First-principles data

We ran r²SCAN on Y3Pd12Sb (P4/mmm, no. 123) and found that its 450 nm reflectance is 54 %, its 550 nm reflectance is 52 %, its 633 nm reflectance is 47 % and its 650 nm reflectance is 48 %.